Computed values

At the PBEsol on HSE06 geometries level, a Ga dangling bond (backed by three N) with added O (charge +1; 0.3 Å into the GaN from the interface at the Ga face (0001) of GaN; nearest its centre are Ga at 0.9 Å, O at 0.9 Å and N at 1.8 Å) in a stack of GaN capped with SiO2 on its polar surfaces (remark: atoms' shifts narrowly missed their lab check; one small model of the interface) shows an initial-state N 1s binding-energy shift caused by the defect (one atom 3.6 Å from the defect's centre) of 0.63 eV, an initial-state Ga 2p binding-energy shift caused by the defect (mean over 2 atoms 3.7 Å from the defect's centre, the lower in value of 2 sorts there) of 0.52 eV, an initial-state Ga 2p binding-energy shift caused by the defect (one atom 3.7 Å from the defect's centre, the higher in value of 2 sorts there) of 0.57 eV, an initial-state O 1s binding-energy shift caused by the defect (one atom 3.9 Å from the defect's centre) of 0.26 eV and an initial-state N 1s binding-energy shift caused by the defect (one atom 4.1 Å from the defect's centre) of 0.43 eV. At the ωB97M-V//r²SCAN+rVV10 level, the reaction Ge-H* + MgCp2 → Ge-Mg(C5H5)* + CpH (ligand exchange on a hydrogen-ended surface) on Ge(100)-(2×1), with one H on each dimer atom (1.28 nm² cell) (remark: not checked against measurements) shows an adsorption energy before reaction (negative if bound) of -0.59 eV, a reaction energy (from the separated reactants to the separated products) of 0.36 eV, a reaction energy (from the separated reactants to the adsorbed products, before desorption) of -0.18 eV and a desorption energy of the gaseous product of 0.53 eV. At the r²SCAN with a full core hole level, an O atom (of a hydroxyl; neighbours In at 2.14 Å (which has 6 O), In at 2.25 Å (6 O), In at 2.30 Å (6 O); H at 0.989 Å; 0.99 Å from the defect) at interstitial H (charge +1; as a hydroxyl; nearest metals In at 2.4 Å, In at 2.6 Å, In at 2.7 Å, In at 2.8 Å and In at 3.1 Å) in amorphous In-Ga-Zn oxide (In:Ga:Zn = 10:1:1) (1 eV broadening, energy scale calibrated to ZnO's measured peak) (remark: not checked against measurements; a learned potential made the glass) shows a peak cross-section of the O K-edge absorption (1st of 3 peaks) of 1.12 Mb, a peak cross-section of the O K-edge absorption (2nd of 3 peaks) of 0.97 Mb and a peak cross-section of the O K-edge absorption (3rd of 3 peaks) of 0.83 Mb. At the rev-vdW-DF2 level, SiCl3(ads) → SiCl2(ads) + Cl(ads) on Ti5Si3(0001) with mixed Si/Ti termination (remark: this method missed its lab check; the program warned about an electronic state; the barrier may be too low, as DFT didn't follow the whole path) shows an activation barrier from the adsorbed reactant of 0.63 eV. At the DFT (PBEsol) level, the band of the rock of CH3 bonded to C (mixed with the wag of CH2 bonded to C and Zn; C-C stretch of CH3 bonded to C; the lower in wavenumber of 2 such; one mode per cell) at the reacting site after the step O-SiMe3* + ZnEt2 → O-ZnEt* + SiMe3Et (earlier: SiMe3(NMe2) binds at O-H and loses NMe2 as HNMe2) on (101) surface of α-cristobalite SiO2 with 4.9 Q³ silanols/nm² (1.6 nm² cell) (remark: not checked against measurements; the product may have lower forms; rough, from few k-points) shows an infrared intensity (per cell, summed over both in-plane directions) of 7.9 km/mol. At the r²SCAN on r²SCAN+rVV10 geometries level, a vacuum-separated HfO2 (111) slab containing 5 cation layers and constructed from the monoclinic structure (space group P21/c) (with 3 HCl taken up on each face per 49 Å² cell) (remark: not checked against measurements) shows a surface energy (mean of both faces, relative to the crystal and free HCl at 0 K) of 0.07 J/m² and an energy relative to the bulk monoclinic (P21/c) phase and free HCl at 0 K of 19.6 meV per cation. According to RPBE, Co on the Ru site at the coincidence interface between RuAl(110) and Si-terminated 3C-SiC(111) (one solute atom per 1.64 nm², matched at 13:20 surface cells, rotated by 16.1°, SiC strained by 0.8% and -1.3%) (remark: not checked against measurements; an idealized interface, with no sites tried inside the SiC) has a segregation energy from a substitutional site in bulk RuAl (negative if bound) (most stable site) of -0.03 eV. According to optB88-vdW//rev-vdW-DF2, SiI3CH3* dissociation to CH3* and SiI3* on the Si termination of ZrSi2(021) (c < a < b setting) (remark: not checked against measurements) has a reaction energy (each species adsorbed separately) of -1.09 eV. According to harmonic transition-state theory on r²SCAN+rVV10//rev-vdW-DF2, the reaction Rh(EtCp)(chd)* → Rh(cyclo[C(CHCH3)CHCHCHCH])(chd)* + H* on Rh(111) precovered with 7.6 CO per nm² (1.57 nm² cell, chd: 1,3-cyclohexadiene) (remark: the same calculation in rev-vdW-DF2 missed its lab check on clean surfaces' barriers; the slab's lower magnetic state isn't used; may be too fast, as any rise to the separated fragments isn't counted) has a log10 of the forward rate constant in s⁻¹ (200 °C) of 9.5, a log10 of the forward rate constant in s⁻¹ (300 °C) of 10.1 and a log10 of the forward rate constant in s⁻¹ (400 °C) of 10.5. According to binary-encounter-Bethe (BEB) theory on G0W0 levels//ωB97X-D3(BJ), gaseous Y(OH)2 (name: dihydroxoyttrium) (remark: not checked against measurements) has a total electron-impact ionization cross section at 8 eV of 1.02 Å², a total electron-impact ionization cross section at 10 eV of 1.74 Å², a total electron-impact ionization cross section at 12 eV of 2.42 Å², a total electron-impact ionization cross section at 15 eV of 3.74 Å², a total electron-impact ionization cross section at 20 eV of 5.58 Å² and a total electron-impact ionization cross section at 30 eV of 7.67 Å². According to harmonic transition-state theory on RPBE//rev-vdW-DF2, the reaction Si3H8* → SiH3SiHSiH3* + H* on Co/Si-terminated CoSi(100) precovered with 4.3 PF3 per nm² (1.17 nm² cell) (remark: further bonds break past the saddle) has a log10 of the forward rate constant in s⁻¹ (200 °C) of -8.0, a log10 of the forward rate constant in s⁻¹ (300 °C) of -4.6, a log10 of the forward rate constant in s⁻¹ (400 °C) of -2.1 and a log10 of the reaction probability per collision from the gas (300 °C, if the layer doesn't block it) of -23.4. According to r²SCAN on PBEsol geometries, randomly distributed substitutional S on N sites in cubic titanium nitride TiN in Fm-3m, #225 (12.0 per 100 lattice sites, or 24% of the N sites) has a density of states at the Fermi level of 0.46 states/(eV atom).